crystal; case; theory; remark; result
an O vacancy holding one H in amorphous InGaZnO4 of low density (5.53 g/cm³); charge 0, with H bonded to Ga at 1.62 Å, In at 2.10 Å, and 2.60 Å from the nearest O; r2SCAN; a learned potential made the glass; Bader charge of H -0.44 e
Hf(NEt2)4 adsorbed on amorphous SiO2 with 4.1 Si-CH3 per nm²; molecular adsorbate, areal density 0.34 nm⁻²; r²SCAN+rVV10; one small patch, and a learned potential made the glass; "deformation energy of the surface 0.03 eV; deformation energy of the adsorbate 0.18 eV; interaction energy of the deformed adsorbate and surface -1.03 eV; nonlocal dispersion term of the adsorption energy -0.80 eV"